DFT results

compound; symmetry; system; functional; result
La2Au3Zn6; No. 157; neutral point defect V(Au), 33-atom supercell; BEEF-vdW; near-Fermi-level density of states (DOS, window half-width ≈ 0.4 eV) 0.609 states/eV per atom
ScNbP; Pnma; (010) surface, 10.6 Å film; GGA-PBEsol; E_vac − E_F 3.68 eV